Simulation summary

Pb5Se4Te (space group R-3m), ε_biax = +2% in the (0001) plane by r2SCAN+rVV10 → energy relative to the unstrained cell 5.091 meV/atom, mean in-plane stress, positive in tension 1.356 GPa
magnesium zinc oxide MgZn2O3 (space group P-3m1) by GGA-PBEsol → volume 9.6 Å³/atom
La2O2Te (lanthanum oxytelluride) (space group I4/mmm), +0.75% uniaxial strain parallel to [110] by DD-RSH-CAM → computed smallest direct gap 3.240 eV
calcium magnesium selenide CaMg5Se6 (space group C2/m), ε_biax = +1% in the (100) plane by GGA-PBEsol → volume 21.4 Å³/atom
calcium zinc oxide CaZn3O4 (space group P-43m) by PET-OMAD-S (machine-learned potential) → lowest optical phonon at the zone centre (negative if imaginary) 129.2 cm⁻¹, mean lattice thermal conductivity at 300 K 16.53 W/(m K), mean lattice thermal conductivity at 300 K with a single isotope of each element 17.27 W/(m K)
intermetallic CuSn4 (space group Ccce), -2% uniaxial strain parallel to [010] by GGA-PBEsol → density of states within about 0.2 eV of the Fermi level 0.453 states/eV per atom, uniaxial stress, positive in tension -1.243 GPa
magnesium tin oxide MgSn3O4 (space group Pmm2) by TASK → computed smallest direct gap 2.933 eV
half-Heusler TiCoSb (space group F-43m), +0.75% biaxial strain in the (001) plane by PET-MAD-S 1.6 (machine-learned potential) → energy relative to the unstrained cell 1.704 meV/atom, mean in-plane stress, positive in tension 2.221 GPa